{"compound": "NiSi", "space_group": "Pnma", "system": "Pt diffusing by the vacancy mechanism, Pt_Si + V_Si start, lowest-energy pair with Pt on the Ni site, axes b < a < c", "method": "optB86b-vdW on r2SCAN geometries", "remark": "the same calculation in r2SCAN missed its lab check; may not be converged with the cell's size", "activation energy of diffusion at a fixed vacancy concentration [eV]": 1.08}
{"compound": "MoP", "space_group": "P-6m2", "system": "Sn diffusing by the vacancy mechanism, P-site substitutional–vacancy pair, vacancy also on the P site", "method": "RPBE on r2SCAN geometries", "remark": "the same calculation in r2SCAN missed its lab check", "activation energy of diffusion at a fixed vacancy concentration [eV]": 1.98}
{"compound": "TiN", "space_group": "Fm-3m", "system": "La diffusing by the vacancy mechanism, Ti-site substitutional–vacancy pair, vacancy also on the Ti site", "method": "optB86b-vdW on r2SCAN geometries", "remark": "the same calculation in r2SCAN missed its lab check", "activation energy of diffusion at a fixed vacancy concentration [eV]": 3.26}
{"compound": "Ta2N", "space_group": "P-31m", "system": "Hf diffusing by the vacancy mechanism, Ta-site substitutional–vacancy pair, vacancy also on the Ta site", "method": "optB86b-vdW on r2SCAN geometries", "remark": "the same calculation in r2SCAN missed its lab check", "activation energy of diffusion at a fixed vacancy concentration [eV]": 3.55}
{"compound": "IrAl", "space_group": "Pm-3m", "system": "Pt diffusing by the vacancy mechanism, Ir-site substitutional–vacancy pair, vacancy also on the Ir site", "method": "r2SCAN", "remark": "this method missed its lab check; the ideal crystal is unstable in this method; an upper bound", "activation energy of diffusion at a fixed vacancy concentration [eV]": 4.78}
{"compound": "RuTi", "space_group": "Pm-3m", "system": "Os diffusing by the vacancy mechanism, Ru-site substitutional–vacancy pair, vacancy also on the Ru site", "method": "PBEsol on r2SCAN geometries", "remark": "the same calculation in r2SCAN missed its lab check", "activation energy of diffusion at a fixed vacancy concentration [eV]": 5.01}
{"compound": "OsAl", "space_group": "Pm-3m", "system": "K diffusing by the vacancy mechanism, Os-site substitutional–vacancy pair, vacancy also on the Os site", "method": "PBEsol on r2SCAN geometries", "remark": "the same calculation in r2SCAN missed its lab check; an upper bound", "activation energy of diffusion at a fixed vacancy concentration [eV]": 2.53}
{"compound": "Ni3Si", "space_group": "Pm-3m", "system": "Nb migration by the vacancy mechanism, on Ni's site, paired with a vacancy of Ni", "method": "PBEsol on r2SCAN geometries", "remark": "the same calculation in r2SCAN missed its lab check; an upper bound", "activation energy of diffusion at a fixed vacancy concentration [eV]": 0.70}
{"compound": "Ti3SiC2", "space_group": "P63/mmc", "system": "vanadium diffusing by the vacancy mechanism, Si-site substitutional–vacancy pair, vacancy also on the Si site", "method": "PBEsol on r2SCAN geometries", "remark": "the same calculation in r2SCAN missed its lab check", "activation energy of diffusion at a fixed vacancy concentration [eV]": 0.91}
{"compound": "RuAl", "space_group": "Pm-3m", "system": "Be migration by the vacancy mechanism, on Al's site, paired with a vacancy of Al", "method": "PBEsol on r2SCAN geometries", "remark": "the same calculation in r2SCAN missed its lab check; an upper bound; the vacancy wasn't relaxed in its final electronic state", "activation energy of diffusion at a fixed vacancy concentration [eV]": 3.06}
{"compound": "NbAl3", "space_group": "I4/mmm", "system": "Fe diffusing by the vacancy mechanism, Al-site substitutional–vacancy pair, vacancy also on the Al site", "method": "PBEsol on r2SCAN geometries", "remark": "the same calculation in r2SCAN missed its lab check", "activation energy of diffusion at a fixed vacancy concentration [eV]": 1.13}
{"compound": "MoC", "space_group": "P-6m2", "system": "Rh diffusing by the vacancy mechanism, C-site substitutional–vacancy pair, vacancy also on the C site", "method": "r2SCAN", "remark": "this method missed its lab check; an upper bound", "activation energy of diffusion at a fixed vacancy concentration [eV]": 1.91}
{"compound": "RhAl", "space_group": "Pm-3m", "system": "Co migration by the vacancy mechanism, on Rh's site, paired with a vacancy of Rh", "method": "r2SCAN", "remark": "this method missed its lab check; an upper bound", "activation energy of diffusion at a fixed vacancy concentration [eV]": 3.62}
{"compound": "V2N", "space_group": "P-31m", "system": "Mn diffusing by the vacancy mechanism, V-site substitutional–vacancy pair, vacancy also on the V site", "method": "optB86b-vdW on r2SCAN geometries", "remark": "the same calculation in r2SCAN missed its lab check", "activation energy of diffusion at a fixed vacancy concentration [eV]": 2.00}
{"compound": "NbSi2", "space_group": "P6222", "system": "Sn diffusing by the vacancy mechanism, Si-site substitutional–vacancy pair, vacancy also on the Si site", "method": "optB86b-vdW on r2SCAN geometries", "remark": "the same calculation in r2SCAN missed its lab check", "activation energy of diffusion at a fixed vacancy concentration [eV]": 0.50}
{"compound": "CuAl2", "space_group": "I4/mcm", "system": "K migration by the vacancy mechanism, on Al's site, paired with a vacancy of Al", "method": "RPBE on r2SCAN geometries", "remark": "the same calculation in r2SCAN missed its lab check", "activation energy of diffusion at a fixed vacancy concentration [eV]": 0.41}